| Crystal | Symmetry | Case | Method | Surface energy γ [J m-2] |
|---|---|---|---|---|
| LaYGa$_2$(110) slab | P4/mmm, no. 123 | 10.2 Å film | r2SCAN | 1.01 |